Simulation summary

| crystal | system | method | remark | result |
|---|---|---|---|---|
| amorphous multicomponent oxide with In, Ga and Zn cations in a mole ratio of 2:1:2 | O atom (bonded to 1 In, 1 Ga and 1 Zn; 2.73 Å from the defect) at an O vacancy (charge 0; the missing O was bonded to 1 In, 1 Ga and 1 Zn; nearest metals Ga at 1.7 Å, Zn at 1.8 Å, Zn at 2.6 Å, In at 2.9 Å and Ga at 3.7 Å) | r²SCAN | not checked against measurements; a learned potential made the glass; with the core hole its sign may differ | O 1s XPS binding energy shift (initial-state approximation) referenced to the mean of all O sites in the defect-free film -0.02 eV; initial-state contribution to the O 1s binding energy shift, referenced to the same atom with no defect present -0.10 eV |
| amorphous In-Ga-Zn oxide (In:Ga:Zn = 1:3:2) | O atom (bonded to 2 In, 1 Ga and 1 Zn; 3.37 Å from the defect) at an O vacancy (charge +2; the missing O was bonded to 2 Ga; nearest metals Ga at 1.6 Å, Ga at 2.7 Å, Zn at 2.8 Å, Ga at 3.1 Å and In at 3.5 Å) | r²SCAN | not checked against measurements; a learned potential made the glass; includes a lasting rearrangement of the glass; without the cell's charged background, about 0.2 eV higher per unit of positive charge; with the core hole its sign may differ | O 1s XPS binding energy shift (initial-state approximation) referenced to the mean of all O sites in the defect-free film 0.08 eV; initial-state contribution to the O 1s binding energy shift, referenced to the same atom with no defect present -0.01 eV |
| amorphous multicomponent oxide with In, Ga and Zn cations in a mole ratio of 2:3:1 | O atom (neighbours Ga at 1.90 Å (which has 4 O), Ga at 1.90 Å (4 O), Zn at 2.00 Å (4 O), Zn at 2.15 Å (4 O)), sample 8, generated by quenching, no defect introduced | r²SCAN | not checked against measurements; a learned potential made the glass | O 1s XPS binding energy shift (initial-state approximation) referenced to the mean of all O sites in the defect-free film 0.87 eV |
| amorphous Ga-Zn-O with Ga:Zn = 1:1 | O atom (bonded to 2 Ga and 1 Zn; 2.68 Å from the defect) at an O vacancy (charge 0; the missing O was bonded to 3 Ga; nearest metals Ga at 1.5 Å, Ga at 1.9 Å, Ga at 2.1 Å, Zn at 3.2 Å and Zn at 3.6 Å) | r²SCAN | not checked against measurements; a learned potential made the glass; includes a lasting rearrangement of the glass; with the core hole its sign may differ | O 1s XPS binding energy shift (initial-state approximation) referenced to the mean of all O sites in the defect-free film 0.35 eV; initial-state contribution to the O 1s binding energy shift, referenced to the same atom with no defect present 0.17 eV |
| amorphous In-Zn oxide (In:Zn = 5:1) | O atom (bonded to 4 In; 2.78 Å from the defect) at an O vacancy holding two H (charge 0; as two H on metals; the missing O was bonded to 2 In and 1 Zn; nearest metals Zn at 1.9 Å, In at 2.2 Å, In at 2.4 Å, Zn at 3.2 Å and In at 3.4 Å) | r²SCAN | not checked against measurements; a learned potential made the glass; the structure isn't a minimum in HSE06; with the core hole its sign may differ | O 1s XPS binding energy shift (initial-state approximation) referenced to the mean of all O sites in the defect-free film -0.04 eV; initial-state contribution to the O 1s binding energy shift, referenced to the same atom with no defect present 0.01 eV |
| amorphous Ga-Zn-O with Ga:Zn = 5:1 | O atom (bonded to 3 Ga; 2.38 Å from the defect) at an O vacancy (charge +2; the missing O was bonded to 3 Ga; nearest metals Ga at 1.9 Å, Ga at 2.6 Å, Ga at 2.8 Å, Ga at 3.0 Å and Ga at 3.0 Å) | r²SCAN | not checked against measurements; a learned potential made the glass; includes a lasting rearrangement of the glass; without the cell's charged background, about 0.2 eV higher per unit of positive charge; with the core hole its sign may differ | O 1s XPS binding energy shift (initial-state approximation) referenced to the mean of all O sites in the defect-free film 0.03 eV; initial-state contribution to the O 1s binding energy shift, referenced to the same atom with no defect present 0.52 eV |
| amorphous In-Ga-Zn oxide (In:Ga:Zn = 3:2:1) | O atom (bonded to 1 In, 1 Ga and 1 Zn; 3.17 Å from the defect) at an O vacancy (charge 0; the missing O was bonded to 1 In, 1 Ga and 1 Zn; nearest metals Zn at 1.5 Å, Ga at 1.7 Å, In at 2.5 Å, In at 3.1 Å and Ga at 3.4 Å) | r²SCAN | not checked against measurements; a learned potential made the glass; with the core hole its sign may differ | O 1s XPS binding energy shift (initial-state approximation) referenced to the mean of all O sites in the defect-free film 0.08 eV; initial-state contribution to the O 1s binding energy shift, referenced to the same atom with no defect present -0.03 eV |
| amorphous In-Ga-Zn oxide (In:Ga:Zn = 2:1:3) | O atom (bonded to 2 In, 1 Ga and 1 Zn; 2.53 Å from the defect) at interstitial H (charge +1; as a hydroxyl; nearest metals In at 2.5 Å, In at 2.6 Å, Ga at 2.6 Å, Zn at 2.7 Å and In at 2.7 Å) | r²SCAN | not checked against measurements; a learned potential made the glass; without the cell's charged background, about 0.2 eV higher per unit of positive charge; with the core hole its sign may differ | O 1s XPS binding energy shift (initial-state approximation) referenced to the mean of all O sites in the defect-free film 0.51 eV; initial-state contribution to the O 1s binding energy shift, referenced to the same atom with no defect present 0.08 eV |
| amorphous Ga-Zn-O with Ga:Zn = 2:1 | O atom (bonded to 3 Ga and 1 Zn; 2.96 Å from the defect) at an O vacancy with one H 2.0 Å away (charge -1; as H on metal; the missing O was bonded to 2 Ga and 2 Zn; the metals nearest to the vacant site are Ga at 1.5 Å, Zn at 1.6 Å, Ga at 2.0 Å, Zn at 2.7 Å and Zn at 2.8 Å) | r²SCAN | not checked against measurements; a learned potential made the glass; metals trap two of the electrons; without the cell's charged background, about 0.2 eV higher per unit of positive charge; with the core hole its sign may differ | O 1s XPS binding energy shift (initial-state approximation) referenced to the mean of all O sites in the defect-free film 0.01 eV; initial-state contribution to the O 1s binding energy shift, referenced to the same atom with no defect present -0.21 eV |
| amorphous multicomponent oxide with In, Ga and Zn cations in a mole ratio of 10:1:1 | O atom (bonded to 3 In; 3.09 Å from the defect) at interstitial H (charge -1; as a hydroxyl; nearest metals In at 2.6 Å, In at 2.6 Å, In at 2.7 Å, In at 2.8 Å and In at 3.1 Å) | r²SCAN | not checked against measurements; a learned potential made the glass; it may ionize in a larger cell; metals trap two of the electrons, and in HSE06 such forms are almost never as stable as charge +1; without the cell's charged background, about 0.2 eV higher per unit of positive charge; with the core hole its sign may differ | O 1s XPS binding energy shift (initial-state approximation) referenced to the mean of all O sites in the defect-free film -0.21 eV; initial-state contribution to the O 1s binding energy shift, referenced to the same atom with no defect present 0.06 eV |
| amorphous In-Zn-O with In:Zn = 1:1 | O atom (bonded to 4 In; 3.51 Å from the defect) at interstitial H (charge +1; as a hydroxyl; nearest metals In at 2.6 Å, In at 2.7 Å, In at 2.8 Å, Zn at 3.0 Å and In at 3.1 Å) | r²SCAN | not checked against measurements; a learned potential made the glass; without the cell's charged background, about 0.2 eV higher per unit of positive charge; with the core hole its sign may differ | O 1s XPS binding energy shift (initial-state approximation) referenced to the mean of all O sites in the defect-free film 0.45 eV; initial-state contribution to the O 1s binding energy shift, referenced to the same atom with no defect present 0.25 eV |